First-principles data

Crystal & Case & Functional & Remark & ⁶⁷Zn quadrupolar coupling constant C_Q [MHz] & η (EFG) \\
\hline
amorphous gallium-zinc oxide (1:5 Ga:Zn) & Zn atom (bonded to 4 O at 1.94 to 2.01 Å) (the higher in coupling of 2 such), pristine structure from quench run 5 & r2SCAN meta-GGA & such values missed their lab check; a learned potential made the glass & 16.4 & 0.73 \\
amorphous gallium-zinc oxide (1:2 Ga:Zn) & Zn atom (bonded to 4 O at 1.90 to 2.21 Å), pristine structure from quench run 3 & r2SCAN meta-GGA & such values missed their lab check; a learned potential made the glass; the sign means little, as η is near 1 & -25.5 & 0.97 \\
amorphous indium-zinc oxide (1:2 In:Zn) & Zn atom (with a share of the trapped electrons; neighbours O at 1.92 and 1.94 Å; nearest metal In at 2.69 Å; 1.75 Å from the defect) at an O vacancy (charge 0; the missing O was bonded to 1 In and 3 Zn; nearest metals Zn at 1.7 Å, In at 2.4 Å, Zn at 2.4 Å, Zn at 2.7 Å and Zn at 3.0 Å) & HSE06 on r²SCAN geometries & such values missed their lab check; a learned potential made the glass & 44.8 & 0.13 \\
amorphous indium-zinc oxide (1:3 In:Zn) & Zn atom (with a share of the trapped electrons; neighbours O at 1.93, 2.00 and 2.20 Å; nearest metal In at 2.53 Å; 2.84 Å from the defect) at an O vacancy holding one H (charge -1; as H on metal; the missing O was bonded to 2 In and 2 Zn; nearest metals Zn at 2.1 Å, In at 2.2 Å, In at 2.3 Å, Zn at 2.8 Å and Zn at 3.0 Å) & HSE06 on r²SCAN geometries & such values missed their lab check; a learned potential made the glass; it may ionize in a larger cell; metals trap two of the electrons, and in HSE06 such forms are almost never as stable as charge +1 & 24.4 & 0.52 \\